{"formula": "La2GeBr2", "case": "sheet, +2.4% biaxial strain in its plane", "xc": "PET-MAD-S 1.6 (machine-learned potential)", "energy relative to the unstrained structure [meV atom⁻¹]": 8.051, "average in-plane stress σ2D (+ tensile, − compressive) [N/m]": 1.523}
{"formula": "gallium telluride (Ga7Te10)", "sg": "No. 155", "case": "+2.4% uniaxial strain parallel to [1-100]", "xc": "MACE-MPA-0 (machine-learned potential)", "energy relative to the unstrained structure [meV atom⁻¹]": 1.760, "uniaxial stress (tension positive) [GPa]": 0.687}
{"formula": "strontium hafnium titanium oxide (Sr2HfTiO6)", "sg": "No. 38", "case": "(001)-plane biaxial strain: -2%", "xc": "SevenNet-0 (machine-learned potential)", "energy relative to the unstrained structure [meV atom⁻¹]": 10.37, "mean in-plane normal stress in the tension-positive convention [GPa]": -6.345}
{"formula": "SnGe3", "sg": "P3m1", "case": "+1.6% biaxial strain in the (0001) plane", "xc": "GFN1-xTB (tight binding)", "energy relative to the unstrained structure [meV atom⁻¹]": 4.834, "mean in-plane normal stress in the tension-positive convention [GPa]": 1.829}
{"formula": "Au4InSn intermetallic", "sg": "No. 5", "case": "(001)-plane biaxial strain: +0.8%", "xc": "PET-MAD-S 1.6 (machine-learned potential)", "remark": "doubtful", "energy relative to the unstrained structure [meV atom⁻¹]": 1.402, "mean in-plane normal stress in the tension-positive convention [GPa]": 1.249}
{"formula": "Ge1 Se1", "case": "two-dimensional structure, εxx = +4.8%, other strain components zero, x ∥ shortest lattice vector", "xc": "PET-OMAD-S (machine-learned potential)", "energy relative to the unstrained structure [meV atom⁻¹]": 12.85, "uniaxial stress as force per unit width (positive for tension) [N/m]": 2.051}
{"formula": "cubic Ba2BiTaO6", "sg": "No. 225", "case": "+1% uniaxial strain parallel to [001]", "xc": "PET-OMat-S (machine-learned potential)", "energy relative to the unstrained structure [meV atom⁻¹]": 1.070, "uniaxial stress (tension positive) [GPa]": 2.055}
{"formula": "As3 Ga2 In4 P3", "sg": "No. 8", "case": "+1% uniaxial strain parallel to [001]", "xc": "r2SCAN", "energy relative to the unstrained structure [meV atom⁻¹]": 0.512, "uniaxial stress (tension positive) [GPa]": 0.685}